First-principles data

PBE+D3(BJ) predicts that a free-standing 2D crystal of ordered GaTe<sub>0.5</sub>Se<sub>0.5</sub> in P-3m1 (1L nanosheet) (remark: doubtful) has an EA of 4.16 eV. PBEsol gives a substitutional Co impurity at the Fe site (Co_Fe) (6-fold site) in TiBiFe2O6 in R3 (1 in 8) (remark: not the ground state) an a-axis lattice constant of 5.278 Å, a c-axis length of 14.22 Å, an average bond length at the dopant site (6 nearest neighbors) of 2.118 Å and a change in cell volume per atom of -0.281 %. PBE+D3(BJ) predicts that ordered Bi<sub>2</sub>Te<sub>2.5</sub>Se<sub>0.5</sub> in R3m has a bulk modulus B<sub>0</sub> of 38 GPa. PET-OMAD-S (machine-learned potential) predicts that ordered Sn<sub>0.25</sub>Ge<sub>0.75</sub> in Cc has a volume of 23.3 A^3/atom. PBEsol gives the In<sub>3</sub>NAs<sub>2</sub>(100) surface in Imm2 (8.0 Å thick film) an EA of 4.33 eV. r2SCAN predicts that the V<sub>Se</sub><sup>0</sup> defect in zinc-blende beryllium selenide in F-43m (54-atom host supercell, Se-rich regime) (remark: doubtful: it includes the strain energy of another functional's geometry) has an energy of formation of 5.17 eV. PBE gives the V<sub>Al</sub><sup>0</sup> defect in InAlAsSb in Pmm2 (32 atoms/cell) an average outward displacement of the defect's nearest neighbors of -0.289 Å and a displacement d<sub>max</sub> of the most displaced host atom of 0.463 Å. PBE gives the V<sub>Al</sub><sup>0</sup> defect (site 1 of 2) in scandium indium aluminum antimonide (Sc<sub>3</sub>InAl<sub>2</sub>Sb<sub>6</sub>) in P4mm (48 atoms/cell) a mean density of states in a window of roughly ±0.4 eV centred on E<sub>F</sub> of 0.453 states/eV per atom. r2SCAN gives Bi substituting for V in Ti2VCN2 in P-3m1 (1 in 4) (remark: doubtful: it includes the strain energy of another functional's geometry) a substitution energy E<sub>sub</sub> of 6.76 eV. LDA predicts that the (110) surface of Al2CoCu in P4/mmm (6.0 Å film) has an electron work function of 4.88 eV. SevenNet-0 (machine-learned potential) predicts that Na<sub>6</sub>I<sub>5</sub>Cl in C2/m has a speed of sound (shear waves, polycrystal) of 1.455 km/s and a Debye characteristic temperature from elastic data of 151.5 K. PBE predicts that MnCo2ZnF8 in Pm has an E<sub>f</sub> of -1.98 eV atom⁻¹. PBE predicts that Ti<sub>3</sub>CN<sub>2</sub> in P-3m1 has an E<sub>f</sub> of -1.48 eV atom⁻¹. PBEsol predicts that the (110) face of anatase (titanium(IV) oxide) (4.0 Å thick film) has a calculated minimum vertical band gap of 1.884 eV. In experiments on bulk TiO2 (anatase, I41/amd), the smallest direct gap is 3.5 eV. RPBE predicts that the chalcopyrite BeSnAs<sub>2</sub>(110) surface in I-42d (7.9 Å thick film) has a valence band maximum below the vacuum level of 4.76 eV. r2SCAN predicts that the intermetallic FeNi<sub>2</sub>(100) surface in I4/mmm (5.0 Å thick film) has an electron work function of 4.35 eV. PBE predicts that aluminum indium oxide (AlInO<sub>3</sub>) in R3c has an E<sub>f</sub> of -2.23 eV atom⁻¹. EAM (force field) predicts that the hcp nickel(10-10) surface in P6<sub>3</sub>/mmc (6.5 Å thick film) has an E<sub>surf</sub> of 1.86 J/m2. As measured, Ni (fcc, Fm-3m) has a mean surface energy of 2.27 J/m² (best value, extrapolated to 0 K). r2SCAN predicts that a sheet of HfSeTe in P3m1 (3 layers) (remark: doubtful) has an electron work function of 4.81 eV. LDA gives the Ti<sub>2</sub>CN(11-20) surface in R-3m (4.5 Å thick film) an avg. NN distance r<sub>NN</sub> of 2.053 Å, a film thickness (nucleus to nucleus) of 3.101 Å and a minimum nearest-neighbour distance of 2.015 Å. SevenNet-0+D3(BJ) (machine-learned potential) gives Rb2NiO2 in I4/mmm a modulus of rigidity (Hill average) of 11.31 GPa, a Young's modulus E in the Hill approximation of 29.56 GPa, a C11 of 36.81 GPa, a C12 of 14.23 GPa, a C13 of 17.14 GPa and a C33 of 68.38 GPa. LDA (VWN) gives vanadium(IV) selenide (VSe<sub>2</sub>) in P-3m1 (remark: not the ground state) a mean density of states in a window of roughly ±0.2 eV centred on E<sub>F</sub> of 0.795 states/eV per atom, an avg. Fermi velocity v<sub>F</sub> of 3.084 10⁵ m/s and a maximum spin magnetic moment on a single atom of 0.000 μ_B. r2SCAN gives intermetallic TiTaAl<sub>4</sub> in Amm2 an E<sub>f</sub> of -0.38 eV atom⁻¹. PBE gives rhombohedral MgGeTi2O6 in R3, no. 146 (remark: doubtful: the cell and its end members may not have kept one structure) an E<sub>mix</sub> (ref. MgTiO<sub>3</sub> and GeTiO<sub>3</sub>, both R-3) of 81.14 meV per atom. rev-vdW-DF2 gives a free-standing 2D crystal of Sn<sub>2</sub>Ge<sub>2</sub>SSe<sub>3</sub> in Pm (2 layers thick) (remark: doubtful) a valence band maximum below the vacuum level of 3.59 eV. PBEsol gives Ce substituting for In (site 2 of 2) in bixbyite In2O3 in Ia-3 (1 in 16) a substitution energy E<sub>sub</sub> of -3.94 eV. LDA gives a (001) film of GdSb (about 9 Å thick, with Y for the outermost Gd) (remark: doubtful) a mean density of states in a window of roughly ±0.2 eV centred on E<sub>F</sub> of 0.202 states/eV per atom and a spin polarization near the Fermi level of -22.44 %. PBE predicts that the pyrite-type ruthenium diselenide(001) surface (11.9 Å thick film) has an EA of 4.46 eV. MACE-MPA-0+D3(BJ) (machine-learned potential) predicts that Sn2AsPCl2 in Pm has a bulk modulus B<sub>0</sub> of 26 GPa. PBE gives the (10-10) face of strontium magnesium iron hydride (SrMg<sub>2</sub>FeH<sub>8</sub>) in P-3m1 (11.7 Å thick film) (remark: doubtful) a valence band maximum below the vacuum level of 4.03 eV. PBEsol predicts that Sn2PbCdSeTe3 in Pmmm has a volume of 29.2 A^3/atom. r2SCAN gives the ordered Zr<sub>0.5</sub>Ti<sub>0.5</sub>O<sub>2</sub>(010) surface in P2<sub>1</sub>/m (3.8 Å thick film) a valence band maximum below the vacuum level of 7.89 eV.